Simulation summary

PBEsol predicts that orthorhombic WSO2 in Cmmm has a mean atomic volume of 18 Å^3/atom.
r²SCAN gives monoclinic TaAsS in P21/c an average DOS within approximately ±0.4 eV of the Fermi level of 0.521 states/eV per atom.
OFR2 predicts that rhombohedral SbGeSi6 in R3 (remark: doubtful: it includes the strain energy of another functional's geometry) has a formation enthalpy of 0.2 eV/atom.
r²SCAN predicts that monoclinic CaSr2BaTe4 in P2/m (biaxially strained by +1% in the (100) plane) has a static k value of 12.
PBEsol predicts that orthorhombic SnGaYLa in Amm2 has a mean atomic volume of 27 Å^3/atom.
PET-MAD-S 1.6 (machine-learned potential) predicts that WP2 in C2/m (+1.5% uniaxial strain along [100]) has a lowest zone-center optical phonon frequency (negative if imaginary) of 130.4 1/cm.
PET-MAD-S 1.6 (machine-learned potential) predicts that Sc4SnN2S in P-6m2 has a formation enthalpy of -1.8 eV/atom.
PET-MAD-S 1.6 (machine-learned potential) gives tetragonal WNbVC3 in I4mm a lowest zone-center optical phonon frequency (negative if imaginary) of 63.09 1/cm.
LDA gives NaGaVO4 in I-4 an average DOS within approximately ±0.2 eV of the Fermi level of 0.617 states/eV per atom, a spin polarization around the Fermi energy of 99.91 % and a maximum site-projected spin moment of 0.877 μ_B.
SevenNet-l3i5 (machine-learned potential) gives trigonal Al2TiNi in P3m1 a lowest zone-center optical phonon frequency (negative if imaginary) of 99.49 1/cm.
PBEsol predicts that monoclinic AlGa2PAs2 in Cm has a calculated minimum direct energy gap of 1.251 eV.
r²SCAN gives rhombohedral InB3As2Sb2 in R3m a mean atomic volume of 19 Å^3/atom.